r2SCAN meta-GGA gives orthorhombic Ta2O5 (tantala) (Pmmn) an EFG Vzz (Ta) of -38.8 ×10²¹ V/m², an electric field gradient asymmetry η at the tantalum nucleus of 0.12, a Ta NQCC (absolute value) of 2971 MHz and a highest pure quadrupole resonance frequency of tantalum of 636 MHz.
r2SCAN+rVV10 predicts that Zr3Te2 (I4/mmm) has a Zr 4d orbital occupancy per atom of 3.1, a DOS-weighted average of E − EF over occupied Zr 4d states of -1.61 eV, a Te 5s orbital occupancy per atom of 1.7, a DOS-weighted average of E − EF over occupied Te 5s states of -11.96 eV, a Te 5p orbital occupancy per atom of 4.4 and a DOS-weighted average of E − EF over occupied Te 5p states of -3.63 eV.
r2SCAN meta-GGA predicts that orthorhombic YIr5Si2 (Immm) has an Y 4d orbital occupancy per atom of 2.0, a DOS-weighted average of E − EF over occupied Y 4d states of -2.87 eV, an Ir 5d orbital occupancy per atom of 8.0, a DOS-weighted average of E − EF over occupied Ir 5d states of -3.19 eV, a Si 3p orbital occupancy per atom of 2.7 and a DOS-weighted average of E − EF over occupied Si 3p states of -4.88 eV.
r2SCAN meta-GGA gives monoclinic IrZn13 (C2/m) a bulk elastic modulus of 109 GPa.
r2SCAN+rVV10 shifted to the HSE06 gap predicts that monoclinic Na2Mg2(C2O4)3·2H2O (P21/c) has a RI (long-wavelength limit) of 1.55, an optical dielectric constant of 2.39, a RI at 589 nm of 1.56, a static electronic birefringence of 0.125, a Δn at 589 nm of 0.132 and a Vd of 53.
r2SCAN meta-GGA predicts that monoclinic La2Rh3Ir3B4 (P2/m) has an average volume of lanthanum atoms by Bader partitioning of 18.1 Å^3, an average volume of rhodium atoms by Bader partitioning of 15.5 Å^3, an average volume of iridium atoms by Bader partitioning of 17.3 Å^3 and an average volume of boron atoms by Bader partitioning of 7.7 Å^3.
r2SCAN+rVV10 shifted to the HSE06 gap gives triclinic C15H10F3N5O2 (P-1) a RI (long-wavelength limit) of 1.84, an optical dielectric constant of 3.38, a RI at 589 nm of 1.96, a static electronic birefringence of 0.352, a Δn at 589 nm of 0.487 and a direct absorption edge (α = 1 μm⁻¹) of 2.49 eV.
r2SCAN meta-GGA gives Y8P3NTe4 (R-3m) a nearest-neighbour bond length d(Y–N) of 2.60 Å, a nearest-neighbour bond length d(Y–P) of 2.76 Å and a nearest-neighbour bond length d(Y–Te) of 3.09 Å.
r2SCAN+U predicts that Sr2NpPuO6 (P21/c) has a mean atomic volume of 15.8 A^3/atom.
r2SCAN meta-GGA predicts that tetragonal SrMg9Pd2 (I41/amd) has a Pd 4d orbital occupancy per atom of 9.7 and a DOS-weighted average of E − EF over occupied Pd 4d states of -3.12 eV.
r2SCAN+U+rVV10 gives monoclinic RbSrFeBr5 (C2/c) an average volume of rubidium atoms by Bader partitioning of 30.2 Å^3, an average volume of strontium atoms by Bader partitioning of 19.5 Å^3, an average volume of iron atoms by Bader partitioning of 14.9 Å^3 and an average volume of bromine atoms by Bader partitioning of 44.4 Å^3.
r2SCAN+rVV10 gives Ba2Pd2As (C2/m) a reflectivity at 450 nm of 40 %, a reflectivity at 550 nm of 41 %, a reflectivity at 633 nm of 39 % and a reflectivity at 650 nm of 39 %.
r2SCAN+rVV10 shifted to the HSE06 gap gives hexagonal TiS2 (titanium disulfide) (P63mc) an ordinary refractive index at 589 nm of 4.47 and a refractive index along the c axis at 589 nm of 3.53. When TiS2 (P-3m1) is measured, the refractive index is 3.79 (at 589 nm, only one index listed) and the refractive index is 3.7.
r2SCAN meta-GGA predicts that monoclinic Ni3Pt (C2/m) has a bulk elastic modulus of 210 GPa.
r2SCAN meta-GGA gives cubic AuAl7 (Fm-3m) a total DOS at the Fermi energy calculated with SOC of 0.28 per eV per atom.
r2SCAN meta-GGA predicts that hexagonal YHS (P-6m2) has an E above hull of 0.0 meV/atom, a cohesive energy per atom of 4.91 eV per atom and a density ρ of 4.45 g/cc.